{"formula": "In4Al2NP5", "sg": "Pm, monoclinic", "case": "phosphorus-site tin (site 4 of 5), 1 in 10", "xc": "DFT (r2SCAN)", "remark": "doubtful: the moment doesn't fit the electron count, so bands are partly filled on this k-mesh", "total magnetization of the cell [μB]": 0.556, "largest single-site spin moment (m_max) [μB]": 0.108}